DFT results

compound	space group	system	theory	ionization potential [eV]
trigonal ordered In$_{0.5}$Ga$_{0.5}$P	P3m1, No. 156	(11$\bar{2}$0) slab, 10.0 Å thick film	hybrid DFT (HSE06)	5.70